With r2SCAN, we obtain for ZrOSe (P4/nmm) a lattice parameter a of 3.675 angstrom, a lattice parameter c of 6.676 angstrom, a theoretical density of 6.859 g/cc, a ⟨dNN⟩ of 2.433 angstrom and a shortest interatomic distance d_min of 2.210 angstrom.
With PBEsol, we obtain for AlInGa2As4 (Pm) a ΔE_mix vs. R3m InGaAs2 and R3m AlGaAs2 of 3.992 meV per atom.